DFT results

Task: estimate the r²SCAN result for Fe6ZnGe (P4/mmm) (-0.8% biaxial strain in the (001) plane).
Answer: density of states within about 0.2 eV of the Fermi energy 0.408 states/eV per atom, spin polarization around the Fermi energy -45.82 %, highest spin magnetic moment among all atomic sites 2.684 Bohr magnetons, elastic strain energy 0.856 meV atom⁻¹ and ⟨σ_∥⟩ (tension positive) -1.245 GPa

Q: What does WC give for CrB-type YSi (Cmcm) (-4.5% uniaxial strain along [010])?
A: The density of states within about 0.2 eV of the Fermi energy is 0.520 states/eV per atom, the avg. Fermi velocity v_F is 4.402 10⁵ m/s, the elastic strain energy is 30.71 meV atom⁻¹ and the uniaxial stress (tension positive) is -10.52 GPa.

Q: What does r²SCAN give for IrNbTaTi (F-43m, cubic) (-0.5% biaxial strain in the (001) plane)?
A: The density of states within about 0.2 eV of the Fermi energy is 0.752 states/eV per atom, the avg. Fermi velocity v_F is 3.620 10⁵ m/s, the elastic strain energy is 0.903 meV atom⁻¹ and the ⟨σ_∥⟩ (tension positive) is -1.871 GPa.

Q: What does MN15-L give for CuNbNi6 (Cmmm, orthorhombic) (-2% biaxial strain in the (001) plane)?
A: The density of states within about 0.2 eV of the Fermi energy is 0.908 states/eV per atom.

Task: estimate the PBEsol result for LaMgPt (P4/nmm, tetragonal).
Answer: density of states within about 0.2 eV of the Fermi energy 0.661 states/eV per atom, G_H 17.40 GPa, E_Hill 48.58 GPa, elastic tensor component C11 99.95 GPa, elastic tensor component C12 72.31 GPa and elastic tensor component C13 67.22 GPa

Q: What does r²SCAN give for AuIn2Ti (P4/mmm, tetragonal)?
A: The density of states within about 0.2 eV of the Fermi energy is 0.551 states/eV per atom, the avg. Fermi velocity v_F is 4.391 10⁵ m/s, the orientationally averaged unscreened plasma frequency is 4.149 eV, the unscreened plasma energy in the basal plane is 3.998 eV, the bare c-axis plasma frequency ω_p,c is 4.437 eV and the ⟨ρλ⟩ (orientational average) is 15.64 10⁻¹⁶ Ω m².

Q: What does OFR2 give for LiTi2 (I4/mmm, tetragonal)?
A: The density of states within about 0.2 eV of the Fermi energy is 0.747 states/eV per atom and the avg. Fermi velocity v_F is 3.052 10⁵ m/s.

Q: What does rVV10 give for IrMnTe4 (P2/m, monoclinic)?
A: The density of states within about 0.2 eV of the Fermi energy is 0.481 states/eV per atom, the spin polarization around the Fermi energy is 1.25 %, the G_H is 19.14 GPa, the E_Hill is 50.37 GPa, the highest spin magnetic moment among all atomic sites is 3.171 Bohr magnetons and the Voigt-Reuss-Hill Poisson ratio ν_VRH is 0.316.

Task: estimate the HSE06 result for CaGeIn (P3m1, trigonal).
Answer: density of states within about 0.2 eV of the Fermi energy 0.316 states/eV per atom and avg. Fermi velocity v_F 7.105 10⁵ m/s

Task: estimate the r2SCAN+SOC result for CaSr4 (R-3m, rhombohedral) (on the lattice of BaSr4).
Answer: density of states within about 0.2 eV of the Fermi energy 1.596 states/eV per atom

Q: What does r2SCAN+SOC give for BaGaPt4 (F-43m, cubic)?
A: The density of states within about 0.2 eV of the Fermi energy is 0.312 states/eV per atom.

Task: estimate the HSE06 result for AuCa2Cu3 (Cm, monoclinic) (on the lattice of Ca2AuZn3).
Answer: density of states within about 0.2 eV of the Fermi energy 0.335 states/eV per atom

Task: estimate the v2-sregTM result for MgRhZn (Amm2, orthorhombic) (+2% biaxial strain in the (100) plane).
Answer: density of states within about 0.2 eV of the Fermi energy 0.259 states/eV per atom

Task: estimate the vdW-DF2 result for La6MnZnN2 (I4/mmm) (-1.2% biaxial strain in the (110) plane).
Answer: density of states within about 0.2 eV of the Fermi energy 0.959 states/eV per atom, spin polarization around the Fermi energy -6.85 % and highest spin magnetic moment among all atomic sites 3.640 Bohr magnetons

Q: What does mBEEF give for HfTiNbCu (P4mm) (on the lattice of HfTiNbAu)?
A: The density of states within about 0.2 eV of the Fermi energy is 1.199 states/eV per atom and the avg. Fermi velocity v_F is 3.230 10⁵ m/s.

Task: estimate the r²SCAN result for Na2NiO2 (R-3m, rhombohedral).
Answer: density of states within about 0.2 eV of the Fermi energy 0.436 states/eV per atom, spin polarization around the Fermi energy 75.89 % and highest spin magnetic moment among all atomic sites 1.368 Bohr magnetons